DFT results

With HSE06 on r²SCAN geometries, we obtain for a Ga atom (neighbours O at 1.82, 1.89 and 1.92 Å; nearest metal Ga at 3.02 Å; 1.72 Å from the defect) with the most spin in its sphere at an O vacancy (charge +1; the missing O was bonded to 3 Ga; nearest metals Ga at 1.7 Å, Ga at 2.0 Å, Ga at 2.3 Å, Ga at 3.1 Å and Ga at 3.2 Å) in Ga₂O₃ in the amorphous state (remark: not checked against measurements; a learned potential made the glass; this method's Ga and In couplings were 30 to 70% too small in two measured radicals; the isotropic part lacks core polarization; this form is never the stable one in HSE06) an isotropic hyperfine parameter for ⁶⁹Ga of 3199 MHz, a principal hyperfine parameter A_ii(⁶⁹Ga), smallest by absolute value of 3120 MHz, a ⁶⁹Ga HFC tensor principal value of intermediate magnitude of 3122 MHz and a principal ⁶⁹Ga HFCC (largest in magnitude) of 3356 MHz.